PET-OMat-S (machine-learned potential) predicts that Hg5Zn2Se7 (I-4m2) (remark: without LO-TO splitting) has a highest phonon wavenumber at q = 0 (without LO–TO splitting) of 192 cm⁻¹.

GGA-PBEsol predicts that cesium hexachloroniobate(V) (R-3) (at 8 GPa) has a min. optical phonon freq. at Γ (imag. as negative) of 84.02 cm⁻¹, an orientationally averaged electronic relative permittivity εr,∞ of 5.250, a static refractive index n(0) averaged over directions of 2.291 and a refractive index difference ne − no of -0.004.

GGA-PBEsol gives Sc2PtCuAl4 (Amm2) a ΔEf of -0.7 eV per atom.

GGA-PBEsol gives MgCu2PbTe4 (I-42m) a volume of 30 Å^3/atom.

HISS gives ordered Mg0.2Hg0.8Se0.4Te0.6 (I-4m2) a calculated Eg^dir of 0.567 eV.

DD-r2SCANH predicts that BaLuO2Cl (P4mm) has a calculated band gap of 5.9 eV.

GGA-PBEsol gives Ta2Nb3TiC6 (P3m1) a calculated band gap of 0.0 eV.

r2SCAN meta-GGA predicts that AuAg4Sn (C2/m) has a D(E) averaged from about 0.2 eV below to about 0.2 eV above EF of 0.260 states/eV per atom.